{"formula": "amorphous Ga-Zn oxide (Ga:Zn = 5:1)", "case": "O atom (bonded to 4 Ga; 2.91 Å from the defect) at an O vacancy holding one H (charge +1; as H on metal; the missing O was bonded to 3 Ga; nearest metals Ga at 1.7 Å, Ga at 2.7 Å, Ga at 2.8 Å, Ga at 3.1 Å and Ga at 3.4 Å)", "xc": "HSE06 on r²SCAN geometries", "remark": "such values missed their lab check; a learned potential made the glass", "¹⁷O NMR quadrupolar coupling parameter C_Q [MHz]": 3.13}
{"formula": "quartz (silicon(IV) oxide)", "sg": "P3₂21, no. 154", "case": "Sn substitutional on Si paired with a Hf substitutional on Si, charge +1, spin 1/2, about C1 symmetry, nucleus: O with 1 Si at 1.61 Å and 1 Hf at 1.89 Å, 2.54 Å from the atom with the most spin", "xc": "r²SCAN on HSE06 geometries", "remark": "in a test radical the isotropic part was over 25% off the all-electron value", "Fermi contact hyperfine coupling a_iso of ¹⁷O [MHz]": -8.84, "uniaxial hyperfine constant b of the oxygen-17 nucleus (A∥ = a + 2b) [MHz]": -9.36}
{"formula": "pristine Mo(110)", "case": "C atom (bonded to 3 H and Al) of intact adsorbed AlMeCl2, adsorbate coverage of 0.89 per nm²", "xc": "r²SCAN+rVV10", "remark": "at best metastable, as a reacted form is lower", "bond length d(C-H) [Å]": 1.09, "bond length d(C-Al) [Å]": 1.95, "height relative to the topmost heavy atom of the surface before adsorption [Å]": 4.1}
{"formula": "surface formed when 8.5 Cl atoms per nm² are added to clean Si(100) with p(2×2) dimer buckling", "case": "recoil ejection of SiCl2 from the surface, single trajectory, recoil energy 6.226 eV, whole SiCl₂ group kicked along the outward surface normal, 2 Si–Si bonds to the surface, group's Si atom 3.57 Å below the topmost atom, 1.18 nm² cell, 0 K", "xc": "r²SCAN molecular dynamics", "maximum substrate atom displacement at the moment of SiCl₂ escape [Å]": 1.14}
{"formula": "magnesium-doped ZrO₂, antipolar orthorhombic phase (Pbca), 6.25% of cation sites doped, 3.12% of oxygen sites vacant as compensation", "case": "epitaxially strained to the (111) plane of the polar phase at 0% biaxial strain, in its own lowest-energy orientation, single Zr₃₀Mg₂O₆₂ SQS", "xc": "r²SCAN+rVV10", "mean Bader charge on Mg atoms [e]": 1.77, "mean Bader charge on Zr atoms [e]": 2.68, "mean Bader charge on O atoms [e]": -1.36}
{"formula": "one Re atom on free-standing monolayer 1H-MoTe2 with two Te vacancies, one in each face and as close as they can be", "xc": "rev-vdW-DF2 on r²SCAN+rVV10 geometries", "remark": "the same calculation in r2SCAN+rVV10 missed its lab check", "E_ads at the most favorable site, referenced to the isolated atom, positive for binding [eV]": 5.87, "most favorable site energy, adatom on the perfect sheet as reference [eV]": -4.34}
{"formula": "monoclinic HfO2", "sg": "P21/c", "case": "Ta on Hf's site next to interstitial N, charge -3, spin 1/2, about C1 symmetry, nucleus: O with 3 Hf at 2.04 to 2.19 Å, part of the defect, 3.21 Å from the atom with the most spin", "xc": "PBEsol on HSE06 geometries", "Fermi contact hyperfine coupling a_iso of ¹⁷O [MHz]": -8.06, "uniaxial hyperfine constant b of the oxygen-17 nucleus (A∥ = a + 2b) [MHz]": -5.06, "e²qQ/h for ¹⁷O [MHz]": 1.88, "site spin magnetisation (Voronoi-cell integration) [electrons]": 0.042}
{"formula": "columbium carbide", "sg": "Fm-3m, no. 225", "case": "La substitutional on Nb", "xc": "PBEsol on r²SCAN geometries", "remark": "not checked against measurements; the ideal crystal is unstable in this method; may not be converged with the cell's size", "solution energy of La relative to bulk La and bulk Nb [eV]": 4.14}
{"formula": "zinc blende gallium monoarsenide", "case": "interstitial Ca, minimum-energy geometry along the jump path", "xc": "PBEsol", "remark": "the same calculation in r2SCAN missed its lab check", "isotropic elastic dipole in charge state +2 with the Fermi level at the VBM (positive for lattice expansion) [eV]": 12.1}
{"formula": "monoclinic gallium sesquioxide", "case": "missing O atom paired with an In substitutional on Ga, charge +1, spin 1/2, on the Ga site with 4 O at a mean 1.84 Å and the O site with 3 Ga at a mean 1.91 Å, about Cs symmetry, nucleus: O with 3 Ga at 1.85 to 1.90 Å, 3.37 Å from the atom with the most spin, mean of 2 alike", "xc": "r²SCAN on HSE06 geometries", "remark": "this charge is never the stable one; in a test radical the isotropic part was over 25% off the all-electron value", "Fermi contact hyperfine coupling a_iso of ¹⁷O [MHz]": -18.0, "uniaxial hyperfine constant b of the oxygen-17 nucleus (A∥ = a + 2b) [MHz]": -3.27}
{"formula": "β-trisilicon tetranitride", "sg": "P6₃/m, no. 176", "case": "interstitial H paired with a Si antisite on the N site, N site with Si coordination number 3 and average bond distance 1.74 Å, supercell moment 1 μB for charge -1, 0 μB for charge -2, metastable atomic arrangement for charge -1", "xc": "DD-r²SCAN", "remark": "one charge is never the lowest (negative U); the pair isn't bound at some charges", "(-/2-) charge transition level above the VBM [eV]": 4.07, "(-/2-) charge transition level below the CBM [eV]": 2.88}
{"formula": "carbon", "sg": "Fd-3m, no. 227", "case": "substitutional N on the C site at the (111) intrinsic stacking fault, q = +1", "xc": "r²SCAN (VASP)", "remark": "not checked against measurements", "segregation energy at the site closest to the fault plane (negative = bound) [eV]": 0.020, "ΔE_seg (most favorable site near the fault, negative = segregation favored) [eV]": 0.009}